First-principles data

Within a calculation of masses (PBEsol's bands fitted to HSE06's, without spin-orbit coupling), double perovskite Ba2LuSbO6 (carriers: electrons) is found to have a smallest HSE06-calculated vertical energy difference between the electron band and the next band near the CB edge of 0.84 eV.